First-principles data

With PBE+U, we obtain for CsKNiF<sub>4</sub> (P4/mmm, #123) a formation energy of -2.72 eV per atom.